Ta3ZnC2 (P6_3/mmc), N_C center, substituted fraction x = 1/16
functional: TM
DOS near E_F (about ±0.4 eV): 0.409 states/eV per atom

In5Al2PAs6 (Imm2), neutral As interstitial, 28-atom cell
functional: PBEsol
remark: doubtful
total magnetic moment per cell: 0.097 μB
highest spin magnetic moment among all atomic sites: 0.018 μB